Q: What does RPBE//r²SCAN+rVV10 give for the reaction RuO4 → Ru* + O* + O* + O* + O* on clean Mo(110) (1.12 nm² cell) (remark: not checked against measurements)?
A: The reaction energy from the separated reactants to the adsorbed products, with the surface annealed is -10.92 eV.

Task: estimate the rev-vdW-DF2 result for CH3CH2C on Pt(111).
Answer: net Bader charge of the adsorbate -0.02 e, ΔWF on adsorption, 1.29 nm² per adsorbate -0.52 eV and highest unscaled harmonic adsorbate frequency ω_max 3025 cm^-1

Q: What does transition-state theory on rev-vdW-DF2//r²SCAN+rVV10 give for MoCl5 adsorbed on a full inhibitor layer of hexafluoroacetylacetone (enol) (bound by Hhfac + OH* → C5HO2F6* + H2O; 2.7 per nm²), less one molecule per cell, on a-Al2O3 (7.2 OH/nm²) (1.11 nm² cell) (remark: not checked against measurements; one patch of a glass that a learned potential made; the slab has a lower form; with estimated vibrations)?
A: The common logarithm of k_des in s⁻¹ for the molecularly adsorbed species leaving intact at 250 °C is 12.8.

Q: What does ωB97X-D3(BJ) give for the transition state for gas-phase ligand exchange between SiCl4 and Zn(C2H5)2 to give SiCl3CH2CH3 and Zn(C2H5)Cl (singlet path)?
A: The forming Zn–Cl bond length is 2.64 Å and the Mayer bond order of the incipient Zn···Cl bond is 0.21.

Q: What does transition-state theory on ωB97M(2)//PBE0-D3(BJ) give for the gas-phase reaction SnMe3(OtBu) → SnMe3(OH) + Me2C=CH2 (remark: not checked against measurements)?
A: The log10 k∞ (s⁻¹) at 200 °C is -13.9, the log10 k∞ (s⁻¹) at 300 °C is -9.1 and the log10 k∞ (s⁻¹) at 400 °C is -5.7.

Q: What does r²SCAN+rVV10 give for a surface Ti atom (bonded to 5 N, and to C of the adsorbate; 0.1 Å below the adsorbate-free surface's top heavy atom) beside intact adsorbed AlEt3 on clean TiN(100) slab (coverage 0.86 per nm²)?
A: The smallest bond length d(Ti–N) is 2.05 Å, the maximum bond distance r_max(Ti–N) is 2.20 Å and the Ti(surface)-C(adsorbate) bond distance is 2.59 Å.

Task: estimate the transition-state theory on optB88-vdW//r²SCAN+rVV10 result for the reaction C4H12NSi* + H2O → C4H13NOSi + H* at a full inhibitor layer of bis(dimethylamino)dimethylsilane (bound by SiMe2(NMe2)2 + H* → SiC4H12N* + C2H7N; 0.7 per nm²) on amorphous SiO2 with a methylated surface, used as a model of SiOCH, having 2.8 Si-CH3 and 1.4 OH per square nanometer (1.45 nm² cell, gas at 10 Pa) (remark: r2SCAN+rVV10 missed its lab check on layers' densities and losses; one patch of a glass that a learned potential made; the slab may have a lower form).
Answer: Arrhenius activation energy for reaction from the adsorbed state (250 °C) 1.53 eV, log10 of the forward rate constant from the adsorbed state (s⁻¹) at 250 °C -5.0, log10 of the rate constant of the reverse reaction in s⁻¹ at 250 °C -2.3, Arrhenius activation energy for product desorption into the gas phase at 250 °C 0.88 eV, log10(k_des/s⁻¹) of the gaseous product at 250 °C 9.7 and log10 of the probability of reaction per gas-surface collision at 250 °C -17.4

Task: estimate the HSE06 on r²SCAN geometries result for an O atom (bonded to 2 Ga and 2 Zn; 3.09 Å from the defect) at interstitial H (charge -1; as a hydroxyl; nearest metals Zn at 2.4 Å, Zn at 2.5 Å, Ga at 2.5 Å, Ga at 2.8 Å and In at 3.2 Å) in amorphous indium gallium zinc oxide with an atomic ratio of In:Ga:Zn = 1:1:4 (remark: such values missed their lab check; a learned potential made the glass; it may ionize in a larger cell; metals trap two of the electrons, and in HSE06 such forms are almost never as stable as charge +1; includes a lasting rearrangement of the glass).
Answer: ¹⁷O quadrupole coupling C_Q (eQV_zz/h) 4.79 MHz

Task: estimate the DD-PBE0 on HSE06 geometries result for a silicon-on-hafnium antisite defect (Si_{Hf}) in hafnon (hafnium silicate) (charge +2, spin 1, about C1 symmetry, nucleus: O with 1 Si at 1.57 Å and 1 Hf at 2.06 Å, 2.85 Å from the atom with the most spin) (remark: a lower, rearranged state exists).
Answer: isotropic hyperfine interaction with the oxygen-17 nucleus -7.00 MHz, ¹⁷O dipolar hyperfine coupling T (A∥ = a_iso + 2T) -6.54 MHz, quadrupolar coupling constant χ of oxygen-17 -3.19 MHz and Voronoi spin population of the atom 0.084 electrons

Task: estimate the r²SCAN with a full core hole result for an O atom (of a hydroxyl; neighbours Zn at 1.94 Å (which has 4 O), In at 2.14 Å (6 O), Zn at 2.14 Å (5 O); H at 0.986 Å; 0.99 Å from the defect) at interstitial H (charge +1; as a hydroxyl; nearest metals In at 2.4 Å, Zn at 2.5 Å, Zn at 2.6 Å, In at 2.6 Å and Ga at 2.7 Å) in amorphous InGaZnO4 (1 eV broadening, energy scale calibrated to ZnO's measured peak) (remark: not checked against measurements; a learned potential made the glass).
Answer: peak absorption cross section at the oxygen K edge (1st peak out of 2) 0.88 Mb and O K-edge absorption cross section at the 2nd of 2 peaks 1.91 Mb

Task: estimate the HSE06 on r²SCAN+rVV10 geometries result for a free-standing (-111) film of 2 cation layers cut from monoclinic (P21/c) ZrO2 (bare) (remark: this method missed its lab check; the k-mesh can miss a band edge).
Answer: ionization energy from the bulk VBM averaged over both surfaces 7.67 eV

Task: estimate the r²SCAN+rVV10 result for sphalerite-type AlN with In occupying 41.7% of the cation sublattice (stress-free, one quasi-random Al28In20N48 cell).
Answer: average Bader charge per Al atom 2.49 e, average Bader charge per In atom 1.52 e and average Bader charge per N atom -2.09 e

Task: estimate the DD-PBE0 on HSE06 geometries result for nitrogen substituting for oxygen (N_{O}) in anatase titanium dioxide (charge 0, spin 1/2, about C2v symmetry, nucleus: O with 3 Ti at 1.92 to 2.00 Å, 2.52 Å from the atom with the most spin, mean of 2 alike) (remark: this charge is never the stable one).
Answer: isotropic hyperfine interaction with the oxygen-17 nucleus -1.40 MHz, ¹⁷O dipolar hyperfine coupling T (A∥ = a_iso + 2T) -2.45 MHz, quadrupolar coupling constant χ of oxygen-17 -1.13 MHz and Voronoi spin population of the atom 0.016 electrons

Q: What does r²SCAN+rVV10 give for tetrakis(tert-butoxo)hafnium adsorbed on a full inhibitor layer of acetic acid (bound by AcOH → C2H3O2* + ½ H2; 6.7 per nm²) on clean Cu(111) (1.48 nm² cell)?
A: The shortest H–C distance between the molecule and an inhibitor (H in the molecule, C in the inhibitor) is 2.83 Å, the vertical position of the precursor's Hf atom relative to the topmost non-hydrogen atom of the unperturbed layer, positive above is 5.2 Å and the total Bader charge of the adsorbed molecule is 0.00 e.

Q: What does harmonic transition-state theory on RPBE//rev-vdW-DF2 give for the reaction cyclo[CH(SiH)CHCHCHCH]* → (Cp)* + SiH* on Ni/Si-terminated NiSi(111)?
A: The log10 of the rate constant of the forward reaction in s⁻¹ at 200 °C is 10.7, the log10 of the rate constant of the forward reaction in s⁻¹ at 300 °C is 11.3, the log10 of the rate constant of the forward reaction in s⁻¹ at 400 °C is 11.7 and the log10 of the reverse rate coefficient in s⁻¹ per surface site at 300 °C, for unit coverages of the reacting species is 1.7.

Q: What does HSE06-D3//r²SCAN+rVV10 give for Pt(MeCp)Me3 adsorbed on Si(100)-(2×1), with one OH and one H on each dimer, and every OH on the same side of the row (coverage 0.85 per nm², intact) (remark: not checked against measurements)?
A: The adsorption energy (negative if bound) is -0.72 eV.

Q: What does PBEsol give for W4 on θ-TaN(0001) terminated by a full NH layer in place of the next N (lowest heaped or upright form) (remark: an idealized termination)?
A: The shortest W-W distance in the cluster is 2.44 Å, the shortest interatomic distance to N in the surface is 2.04 Å, the Bader net charge on the supported cluster (positive = electron-deficient) is 2.40 e, the cluster net spin magnetic moment from Hirshfeld analysis is 0.0 μB and the binding energy of the cluster to the surface, relative to the free cluster in the same frozen geometry (positive if bound) is 8.87 eV.

Q: What does LAK on r²SCAN geometries give for an O atom (bonded to 1 In, 1 Ga and 1 Zn; 2.80 Å from the defect) at an O vacancy holding two H (charge +2; as one H on metal and a hydroxyl; the missing O was bonded to 2 In, 1 Ga and 1 Zn; nearest metals Ga at 1.7 Å, In at 2.2 Å, Zn at 2.6 Å, In at 2.7 Å and Ga at 3.7 Å) in amorphous indium gallium zinc oxide with an atomic ratio of In:Ga:Zn = 1:3:2 (remark: such values missed their lab check; a learned potential made the glass)?
A: The ¹⁷O quadrupole coupling C_Q (eQV_zz/h) is 5.19 MHz.

Task: estimate the LAK on r²SCAN geometries result for a Ga atom (bonded to 5 O; 2.94 Å from the defect) at an O vacancy holding one H (charge -1; as H on metal; the missing O was bonded to 3 Ga; nearest metals Ga at 1.8 Å, Ga at 1.9 Å, Ga at 2.4 Å, Ga at 3.3 Å and Ga at 3.6 Å) in amorphous Ga2O3 (remark: such values missed their lab check; a learned potential made the glass; metals trap two of the electrons, and in HSE06 such forms are almost never as stable as charge +1).
Answer: gallium-71 quadrupolar coupling C_Q 13.1 MHz

Task: estimate the PBEsol on r²SCAN geometries result for vacancy-assisted manganese migration in tantalum disilicide (space group #180) (on Ta's site, paired with a vacancy of Ta) (remark: not checked against measurements; an upper bound; a lower path may be missing; activation energies built on it missed their lab check).
Answer: energy barrier for migration parallel to [001] 5.82 eV, upper-bound activation energy for migration in three dimensions 5.96 eV and highest transition-state energy among the impurity hops, referenced to the ground-state impurity–vacancy complex 3.49 eV

Task: estimate the r²SCAN result for vacancy-assisted tungsten migration in niobium nitride (space group #187) (on Nb's site, paired with a vacancy of Nb) (remark: this method missed its lab check).
Answer: diffusion activation energy at constant vacancy concentration 3.15 eV

Task: estimate the LDA result for layered hexagonal (held flat) Al0.67Sc0.33N with Y on 8.33% of the cation sites (clamped to the wurtzite phase's (0001) plane at +1% biaxial strain, one quasi-random Al28Sc16Y4N48 cell) (remark: not checked against measurements).
Answer: film energy relative to the wurtzite-type film 119.7 meV per formula unit

Task: estimate the BEEF-vdW on rev-vdW-DF2 geometries result for an ordered monolayer of the thiol C6H5F9S (R-SH → RS* + H*, R = 1H,1H,2H,2H-perfluorohexyl, H* on a surface anion) on pristine (-111) facet of monoclinic-phase HfO2 (3.44 molecules per nm², 3 per cell) (remark: this kind of calculation missed its lab check; such changes were mostly too negative; protons moved, so the layer isn't quite the equation's product).
Answer: work function shift ΔΦ on coating (vacuum-level step, excluding band bending) 0.24 eV

Q: What does RPBE//rev-vdW-DF2 give for the reaction chd* → cyclo[CCHCH2CH2CHCH]* + H* on Co(0001) (chd: 1,3-cyclohexadiene) (remark: not checked against measurements)?
A: The reaction energy relative to isolated adsorbed species, without coadsorbate interactions is 0.22 eV.

Task: estimate the PBE0-D3(BJ)//ωB97X-D3(BJ) result for the gas-phase dissociative ionization e⁻ + TaF5(NMe3) → TaF5⁺ + NMe3 + 2 e⁻ (remark: not checked against measurements).
Answer: thermodynamic threshold energy at 0 K 14.59 eV

Task: estimate the r²SCAN on r²SCAN+rVV10 geometries result for a Cl atom (bonded to Si of the surface) of reacted MoO2Cl2 (split into ClMoO2 (on Ge and Si) and Cl (on Si)) on (100)-oriented Si0.5Ge0.5 with a bare surface (tilted dimers, p(2×2) superstructure) (coverage 0.82 per nm²) (remark: one random arrangement of the alloy; other products may be lower).
Answer: ground-state Bader charge of Cl -0.77 e, Bader atomic charge q(Cl) in the core-hole final state, hole charge counted -0.04 e and ΔN_Bader of the adsorbate (core-hole state minus ground state, overestimates charge transfer) 0.20

Q: What does optB88-vdW//rev-vdW-DF2 give for the reaction CH2NH* → CH2N* + H* on Ru(10-11) (remark: not checked against measurements)?
A: The reaction energy relative to isolated adsorbed species, without coadsorbate interactions is -0.27 eV.

Task: estimate the rev-vdW-DF2 result for the elementary step CpAl(N(CH3)2)2* → CpAl(N(CH3)2)* + N(CH3)2* over RhAl(110) with mixed Al/Rh termination (remark: this method missed its lab check).
Answer: E_a from the adsorbed reactant 0.86 eV and TS energy vs. gas-phase reactant -2.05 eV

Task: estimate the r²SCAN ΔSCF on HSE06 geometries result for an O atom (bonded to 3 In at 2.07 to 2.18 Å; 2.2 Å from the defect's centre; 4.3 Å into the amorphous InGaZnO4 from the interface) at an O vacancy (charge +2; 5.2 Å into the amorphous InGaZnO4 from the interface) in a stack of amorphous HfO2 on amorphous InGaZnO4 (remark: atoms' shifts narrowly missed their lab check; one small model of the interface; includes a wider rearrangement of the stack; atoms move off their sites).
Answer: O 1s chemical shift from the average binding energy in the bulk-like region of the amorphous InGaZnO4 in the absence of the defect -0.24 eV

Q: What does r²SCAN give for an O atom (bonded to 4 Zn; 3.24 Å from the defect) at an O vacancy holding one H (charge +1; as H on metal; the missing O was bonded to 2 In and 1 Zn; nearest metals Zn at 1.8 Å, In at 2.1 Å, Zn at 2.7 Å, In at 2.7 Å and Zn at 2.9 Å) in amorphous In-Zn oxide (In:Zn = 1:3) (remark: such values missed their lab check; a learned potential made the glass; includes a lasting rearrangement of the glass)?
A: The ¹⁷O quadrupole coupling C_Q (eQV_zz/h) is -2.54 MHz and the quadrupole asymmetry parameter η is 0.51.

Q: What does B2GP-PLYP-D3(BJ)//ωB97X-D3(BJ) give for the gas-phase dissociative ionization e⁻ + AlBrI2 → AlI2 + Br⁺ + 2 e⁻ (remark: not checked against measurements)?
A: The thermodynamic threshold energy at 0 K is 15.74 eV.

Q: What does PBE0-D3(BJ)//ωB97X-D3(BJ) give for the gas-phase ion-pair formation e⁻ + WCpH → WCp⁺ + H⁻ + e⁻ (remark: not checked against measurements; a ground state's spin is unsure)?
A: The thermodynamic threshold energy at 0 K is 9.07 eV.